We ran r2SCAN+rVV10 on HfCl4 adsorbed on a full inhibitor layer of pivalic acid (bound by tBuCOOH → C5H9O2* + ½ H2; 3.8 per nm²), less one molecule per cell, on clean Ru(0001) surface (1.57 nm² cell) (remark: it binds more strongly between the inhibitors) and found that its nearest-neighbour distance from the molecule's Hf to inhibitor H is 3.21 Å, its height of the precursor Hf atom above the topmost heavy atom of the undisturbed layer is 1.4 Å and its total Bader charge of the adsorbed molecule is -0.01 e.
We ran r2SCAN on Si substituting for Ni at the coincidence interface of NiAl(110) with Ta-terminated WC-type TaN(0001) (most stable site, one solute atom per 1.51 nm², matched at 13:20 surface cells, rotated by 16.1°, TaN strained by 1.5% and -0.6%) (remark: an idealized interface, with no sites tried inside the TaN) and found that its shortest Si-Ni distance from the solute is 2.35 Å, its shortest Si-Al distance from the solute is 2.54 Å, its shortest Si-Ta distance from the solute is 2.55 Å and its Voronoi volume of the Si solute is 13.4 Å^3.
When Cr on Co's site in fluorite-type CoSi2 (Fm-3m) is calculated with PBEsol (remark: not checked against measurements), the formation energy relative to the unstrained crystal at -1.5% hydrostatic volume strain is 91 meV, the formation energy relative to the unstrained crystal at +1.5% hydrostatic volume strain is -90 meV, the formation energy relative to the unstrained crystal at +2% biaxial strain in the (001) plane, most stable orientation is -313 meV and the E_form(ε = -1%) − E_form(ε = 0), uniaxial σ ∥ [100], lowest-energy orientation is -57 meV.
We ran r2SCAN + harmonic transition-state theory on normal In-O bond near the interface of a-HfO₂ on a-In₂O₃ (0.5 Å into the amorphous In2O3 from interface 1, total charge 0, reaction: among the atoms of In-O + H2, a step that breaks In-O, In-O, In-O, In-O, In-O, In-O and H-H and forms In-O, In-O, In-O, In-H, In-H, In-O, In-O, In-O and O-H) (remark: one path at one site in one model; a more direct path may be much lower; only H's modes are counted; no tunnelling; not checked against measurements) and found that its ratio of forward rate constants for H and D, kf(H)/kf(D), at 125 °C is 1.9, its ratio of forward rate constants for H and D, kf(H)/kf(D), at 400 °C is 1.8, its reverse-rate isotope ratio, H over D, at T = 125 °C is 2.1 and its reverse-rate isotope ratio, H over D, at T = 400 °C is 1.7.
When the gas-phase dissociative ionization e⁻ + BMe(NMe2) → B(NMe2) + CH3⁺ + 2 e⁻ is calculated with PBE0-D3(BJ)//ωB97X-D3(BJ) (remark: not checked against measurements), the thermodynamic threshold (T = 0 K) is 13.14 eV.
We ran r2SCAN+rVV10 on one Ni atom on free-standing monolayer 1H-MoS2 with three empty S columns about one ring (remark: not checked against measurements; assumes that the spin changes freely; leaving the opening costs more) and found that its through-sheet diffusion barrier from where the atom lands is 0.70 eV.
We ran r2SCAN on a Hg-on-Hf substitution in monoclinic hafnium oxide (in its lowest form at each charge) (remark: not checked against measurements) and found that its ε(0/−) − Ev is 0.19 eV, its linear pressure coefficient of ε(0/-1) − E_VBM is -8 meV/GPa and its ∂(E_CBM − ε(0/-1))/∂P is 13 meV/GPa.
We ran HSE06-D3//r2SCAN+rVV10 on PCl3 adsorbed on β-Si3N4(0001) with 6.0 NH2 and 6.0 NH per nm² (coverage 0.67 per nm², intact) (remark: not checked against measurements) and found that its adsorption energy (negative if bound) is -0.85 eV.
When a Zn atom (neighbours O at 2.00, 2.05, 2.12, 2.19 and 2.33 Å; H at 1.67 Å; nearest metal Ga at 2.82 Å; 1.67 Å from the defect) at interstitial H (charge -1; as H on metal; nearest metals Zn at 1.7 Å, Ga at 1.8 Å, Zn at 2.2 Å, Ga at 2.9 Å and Ga at 3.1 Å) in amorphous InGaZnO4 of low density (5.53 g/cm³) is calculated with HSE06 ΔSCF on r2SCAN geometries (remark: not checked against measurements; a learned potential made the glass; usually not the lowest form at this charge; without the cell's charged background, about 0.2 eV higher per unit of positive charge), the Zn 2p BE shift vs. mean Zn BE of the defect-free film is -0.56 eV.
When Ge diffusion along the Σ5(310)[001] STGB in fcc Au is calculated with PBEsol (remark: the same calculation in r2SCAN missed its lab check; may depend on the cell's width), the E_seg relative to the most stable bulk Au site (negative = bound) is -0.64 eV.
When the gas-phase ion-pair process e⁻ + SiO(OH) → SiO⁺ + OH⁻ + e⁻ is calculated with PBE0-D3(BJ)//ωB97X-D3(BJ) (remark: not checked against measurements), the thermodynamic threshold (T = 0 K) is 12.53 eV.
We ran HSE06 on r2SCAN geometries on an O atom (bonded to 1 In and 3 Zn; 2.95 Å from the defect) at interstitial H (charge +1; as a hydroxyl; nearest metals Zn at 2.3 Å, Zn at 2.6 Å, Zn at 2.7 Å, In at 2.8 Å and In at 2.8 Å) in amorphous InGaZnO_x (In/Ga/Zn molar ratio 4/2/3) (remark: such values missed their lab check; a learned potential made the glass) and found that its C_Q (e²qQ/h) of ¹⁷O is -3.32 MHz.
We ran scalar-relativistic PBE0 on a free pair of neutral krypton and xenon atoms (lowest electronic state found, relative to the separate atoms) (remark: the same calculation in r2SCAN missed its lab check on noble gases' repulsion below 80 eV) and found that its interatomic potential at 0.3 Å is 11281.4 eV, its interatomic potential at 0.35 Å is 7714.9 eV, its interatomic potential at 0.4 Å is 5323.6 eV, its interatomic potential at 0.45 Å is 3781.8 eV, its interatomic potential at 0.5 Å is 2786.0 eV and its interatomic potential at 0.6 Å is 1624.4 eV.
When Y₆Pt₁₃Ga₄ (#229) (r2SCAN structure) is calculated with r2SCAN + SOC, the areal ballistic conductance for transport normal to the (001) plane is 0.203 ×10¹⁵ S/m², the areal ballistic conductance for transport normal to the (110) plane is 0.213 ×10¹⁵ S/m² and the areal ballistic conductance for transport normal to the (111) plane is 0.219 ×10¹⁵ S/m².
When a C atom (in C8H13Pt; bonded to 3 H and Pt) of reacted Pt(MeCp)Me3 (split into C8H13Pt (on W) and CH3 (on W)) on clean W(110) surface (coverage 0.88 per nm²) is calculated with r2SCAN on r2SCAN+rVV10 geometries (remark: other products may be lower), the ground-state QTAIM charge of C is -0.16 e, the Q_Bader of C (final state, incl. core-hole charge) is -1.08 e and the adsorbate Bader electron gain in the core-hole state (overstates charge transfer) is 0.81.
When a C atom (in C5H9O2; bonded to 3 H and C; one of 3 alike) of reacted tBuCOOH (split into C5H9O2 (on Zr) and H (on O)) on hydroxylated monoclinic ZrO₂(-111) surface (4.5 bridging OH/nm²) (coverage 0.75 per nm²) is calculated with HSE06 ΔSCF on r2SCAN+rVV10 geometries (remark: its lab check passed, but had no case like this; other products may be lower), the C 1s binding energy (referenced to the vacuum level of the adsorbate-free surface, calibrated to one measured line) is 289.82 eV.